1. interstitial F in the subsurface of Al/Co-terminated CoAl(110), F coverage 4.4 atoms/nm² (3 per cell), most weakly bound atom at its most stable site 2.15–4.3 Å below the surface, the rest staying adsorbed: r²SCAN+rVV10 on rescaled rev-vdW-DF2 geometries (remark: the same calculation in rev-vdW-DF2 missed its lab check on pure metals; the slab may have a lower magnetic state; metastable, as a structure with a displaced host atom lies over 1 eV lower) energy relative to the F adatom 4.96 eV